Computed values

When the 99Ru Mössbauer spectrum of yttrium niobium ruthenium boride (Y3Nb3Ru10B4) [Amm2] is calculated with r2SCAN meta-GGA, the mean isomer shift against Ru metal is -0.15 mm/s.

We ran r2SCAN meta-GGA on the 99Ru Mössbauer spectrum of Hf5Ru6In [Immm] and found that its mean isomer shift against Ru metal is -0.22 mm/s.

We ran r2SCAN meta-GGA on the 99Ru Mössbauer spectrum of MgNb4Ru5 intermetallic [P4/mmm] and found that its mean isomer shift against Ru metal is -0.04 mm/s.

When the 99Ru Mössbauer spectrum of Ru5CuGa6 intermetallic [Immm] is calculated with r2SCAN meta-GGA, the mean isomer shift against Ru metal is -0.62 mm/s.

We ran r2SCAN meta-GGA on the 99Ru Mössbauer spectrum of scandium ruthenium silicide (Sc4Ru7Si6) [Im-3m] and found that its mean isomer shift against Ru metal is -0.17 mm/s.

We ran r2SCAN meta-GGA on the 99Ru Mössbauer spectrum of zirconium ruthenium germanide (ZrRuGe2) [Pbam] and found that its mean isomer shift against Ru metal is -0.47 mm/s.

When the 99Ru Mössbauer spectrum of vanadium ruthenium silicide (V5Ru6Si) [P2/m] is calculated with r2SCAN meta-GGA, the mean isomer shift against Ru metal is -0.04 mm/s.

We ran r2SCAN meta-GGA on the 99Ru Mössbauer spectrum of Sc4FeRu3 intermetallic [I4/mmm] and found that its mean isomer shift against Ru metal is -0.09 mm/s.

We ran r2SCAN meta-GGA on the 99Ru Mössbauer spectrum of Hf4NbRu5 intermetallic [P4/mmm] and found that its mean isomer shift against Ru metal is -0.08 mm/s.

When the 99Ru Mössbauer spectrum of tantalum ruthenium germanide (Ta2Ru5Ge) [Pbam] is calculated with r2SCAN meta-GGA, the mean isomer shift against Ru metal is -0.17 mm/s.

We ran r2SCAN meta-GGA on the 99Ru Mössbauer spectrum of LaRuAl [Pnma] and found that its mean isomer shift against Ru metal is -0.02 mm/s.

When the 99Ru Mössbauer spectrum of BaRuGa3 [Cm] is calculated with r2SCAN meta-GGA, the mean isomer shift against Ru metal is -0.40 mm/s.

We ran r2SCAN meta-GGA on the 99Ru Mössbauer spectrum of MgHf4Ru5 intermetallic [P4/mmm] and found that its mean isomer shift against Ru metal is -0.16 mm/s.

We ran r2SCAN meta-GGA on the 99Ru Mössbauer spectrum of Nb6MoRu3 [P21/m] and found that its mean isomer shift against Ru metal is 0.02 mm/s.

We ran r2SCAN meta-GGA on the 99Ru Mössbauer spectrum of V2Ru5Ir intermetallic [Cm] and found that its mean isomer shift against Ru metal is 0.05 mm/s.

When the 99Ru Mössbauer spectrum of tantalum ruthenium aluminum boride (Ta2Ru5AlB2) [P4/mbm] is calculated with r2SCAN meta-GGA, the mean isomer shift against Ru metal is -0.19 mm/s.